Computed values

Ba2Zn4AlGaCd2 in Amm2 by DFT (PBEsol) -> electronic DOS in a window of about ±0.2 eV centered on the Fermi energy 0.492 states/eV per atom, shear modulus (VRH average) 24.46 GPa, E_VRH 63.11 GPa, Poisson's ratio (Voigt–Reuss–Hill average) 0.290, speed of sound (longitudinal, polycrystalline) 3.644 km/s, shear sound speed (polycrystalline) 1.982 km/s
Heusler Co2MnGa in Fm-3m, +0.8% uniaxial strain along [110] by DFT-LDA -> electronic DOS in a window of about ±0.2 eV centered on the Fermi energy 0.594 states/eV per atom, average electron speed at the Fermi level 1.828 10⁵ m/s, spin polarization P close to the Fermi level 76.00 %, maximum local spin moment 2.587 Bohr magnetons [experimental value: unstrained Co2MnGa (L21, Fm-3m): ordered moment = 3 μB (for Mn)]
SnGe6C in P3m1 by OFR2 -> electronic DOS in a window of about ±0.2 eV centered on the Fermi energy 0.178 states/eV per atom
CsKTl2Pb2 in P4mm by r2SCAN meta-GGA (remark: doubtful) -> electronic DOS in a window of about ±0.2 eV centered on the Fermi energy 0.313 states/eV per atom